With r2SCAN+SOC, we obtain for Al2 Fe3 Mn1 in Cmmm, No. 65 a magnetocrystalline anisotropy constant of 0.12 MJ/m³, a magnetic anisotropy ΔE of 0.014 meV per magnetic atom, a magnetocrystalline anisotropy field μ₀H_A of 0.19 T, a magnetic hardness parameter κ of 0.24 and an upper limit of the energy product of 209 kJ/m³. Calculations on Au8 Mn2 Zn1 in C2/m, No. 12 with r2SCAN+SOC yield a magnetocrystalline anisotropy constant of 0.030 MJ/m³ and a magnetic anisotropy ΔE of 0.017 meV per magnetic atom. With r2SCAN+SOC, we obtain for TiCrCo in Amm2 a magnetocrystalline anisotropy constant of 0.0069 MJ/m³ and a magnetic anisotropy ΔE of 0.0008 meV per magnetic atom. With r2SCAN+SOC, we obtain for Cl4 Cs2 Eu1 in I4/mmm, No. 139 a magnetocrystalline anisotropy constant of 0.19 MJ/m³ and a magnetic anisotropy ΔE of 0.31 meV per magnetic atom. Calculations on Pd1 Si1 V1 in Pnma, No. 62 with r2SCAN+SOC yield a magnetocrystalline anisotropy constant of 0.13 MJ/m³ and a magnetic anisotropy ΔE of 0.036 meV per magnetic atom. With r2SCAN+SOC, we obtain for Al1 Fe4 Zn1 in Cmcm, No. 63 a magnetocrystalline anisotropy constant of 0.35 MJ/m³, a magnetic anisotropy ΔE of 0.040 meV per magnetic atom and a magnetocrystalline anisotropy field μ₀H_A of 0.55 T. With r2SCAN+SOC, we obtain for B2 Fe5 Ni3 Y2 in P6mm, No. 183 a magnetocrystalline anisotropy constant of -1.56 MJ/m³ and a magnetic anisotropy ΔE of -0.19 meV per magnetic atom. With r2SCAN+SOC, we obtain for Fe1 Ga1 Rh1 V1 in F-43m, No. 216 a magnetocrystalline anisotropy constant of -0.44 MJ/m³ and a magnetic anisotropy ΔE of -0.14 meV per magnetic atom.